Computed values

When PbSnPCl (space group R3m) is calculated with DFT-PBE, the DOS near EF (about ±0.2 eV) is 0.066 states/eV per atom.
We ran DFT-PBEsol on Fe5Ni3 (space group C222) ((001)-plane biaxial strain: +2%, cell clamped out of plane) and found that its DOS near EF (about ±0.2 eV) is 0.872 states/eV per atom, its spin polarization ratio near the Fermi energy is -56.00 %, its largest atomic spin magnetic moment is 2.605 Bohr magnetons, its total energy per atom referenced to zero strain is 11.86 meV/atom and its average in-plane stress (σxx + σyy)/2 (tensile > 0) is 8.678 GPa.
When Hf2Nb2CrN5 (space group R3m) (-1.5% biaxial strain in the (0001) plane) is calculated with DFT-PBEsol, the DOS near EF (about ±0.2 eV) is 0.319 states/eV per atom, the largest atomic spin magnetic moment is 2.122 Bohr magnetons, the total energy per atom referenced to zero strain is 7.447 meV/atom and the average in-plane stress (σxx + σyy)/2 (tensile > 0) is -7.713 GPa.
When Ti2TaAl5 (space group Pmm2) is calculated with DFT-PBEsol, the DOS near EF (about ±0.2 eV) is 0.474 states/eV per atom.
We ran DFT (LDA) on Ge2Au2Te5 (space group P-3m1) (same cell size and shape as Ge2V2Te5) and found that its DOS near EF (about ±0.2 eV) is 0.458 states/eV per atom.
We ran DFT-r2SCAN on SnSi2CGe2 (space group P3m1) (at p = 8 GPa) and found that its DOS near EF (about ±0.2 eV) is 0.336 states/eV per atom.
When MgAl2 (space group P-3m1) (on the lattice of CdAl2) is calculated with DFT-r2SCAN (remark: doubtful), the DOS near EF (about ±0.2 eV) is 0.336 states/eV per atom.
When CdGe2Te3 (space group P-3m1) is calculated with PW91 (remark: doubtful), the DOS near EF (about ±0.2 eV) is 0.098 states/eV per atom.
When Li2AsCl (space group P-6m2) is calculated with DFT-r2SCAN, the DOS near EF (about ±0.2 eV) is 0.094 states/eV per atom.
When orthorhombic nickel germanide ((001) in-plane biaxial strain of -0.8%) is calculated with DFT-PBEsol, the DOS near EF (about ±0.2 eV) is 0.299 states/eV per atom.
When Sb2S2Te (space group I4/mmm) is calculated with revPBE (remark: doubtful), the DOS near EF (about ±0.2 eV) is 0.138 states/eV per atom.
We ran optB86b-vdW on theta-Al2Cu (space group I4/mcm) ((001) in-plane biaxial strain of +3%) (remark: doubtful: the k-mesh, or the interpolation on it, may be too coarse) and found that its DOS near EF (about ±0.2 eV) is 0.322 states/eV per atom.
We ran DFT-r2SCAN on BVC2 (space group P3m1) and found that its DOS near EF (about ±0.2 eV) is 0.305 states/eV per atom.
When NbWTe4 (space group P-6m2) is calculated with DFT-PBE, the DOS near EF (about ±0.2 eV) is 0.570 states/eV per atom.
We ran r2SCAN+rVV10 on GaPbTe (space group R-3m) ((0001) in-plane biaxial strain of -1.5%) and found that its DOS near EF (about ±0.2 eV) is 0.463 states/eV per atom, its total energy per atom referenced to zero strain is 3.082 meV/atom and its average in-plane stress (σxx + σyy)/2 (tensile > 0) is -1.056 GPa.
When WReS4 (space group P-6m2) (at p = 2 GPa) is calculated with DFT (LDA), the DOS near EF (about ±0.2 eV) is 0.566 states/eV per atom and the largest atomic spin magnetic moment is 0.000 Bohr magnetons.
We ran WC on HfSnSe4 (space group Cmmm) and found that its DOS near EF (about ±0.2 eV) is 0.190 states/eV per atom.
When GaAl3Sb4 (space group Pmm2) is calculated with DFT-r2SCAN, the DOS near EF (about ±0.2 eV) is 0.560 states/eV per atom.
We ran DFT-PBE on Mn2AgZn (space group P4/mmm) (remark: not the ground state) and found that its DOS near EF (about ±0.2 eV) is 0.870 states/eV per atom, its avg. Fermi velocity vF is 3.450 10⁵ m/s, its spin polarization ratio near the Fermi energy is -66.88 % and its largest atomic spin magnetic moment is 3.355 Bohr magnetons.
We ran vdW-DF2 on PdFe2 (space group Immm) (remark: doubtful: it relaxed to a cell whose proportions differ from the given one's by over 8%) and found that its DOS near EF (about ±0.2 eV) is 1.048 states/eV per atom, its avg. Fermi velocity vF is 2.982 10⁵ m/s, its spin polarization ratio near the Fermi energy is -74.76 % and its largest atomic spin magnetic moment is 2.905 Bohr magnetons.
When NbTa3Si4 (space group Pmm2) is calculated with optB88-vdW, the DOS near EF (about ±0.2 eV) is 0.373 states/eV per atom.
We ran r2SCAN+rVV10 on AgGaSSe (space group P3m1) and found that its DOS near EF (about ±0.2 eV) is 0.378 states/eV per atom.
We ran PW91 on AgNbP2 (space group R-3m) and found that its DOS near EF (about ±0.2 eV) is 0.369 states/eV per atom and its avg. Fermi velocity vF is 3.528 10⁵ m/s.
When dyscrasite (Ag3Sb) (space group Pmm2) ([001]–[010] shear strain: +4.5%) is calculated with DFT-PBE, the DOS near EF (about ±0.2 eV) is 0.294 states/eV per atom, the avg. Fermi velocity vF is 9.356 10⁵ m/s, the total energy per atom referenced to zero strain is 2.944 meV/atom and the τ_shear is 1.023 GPa.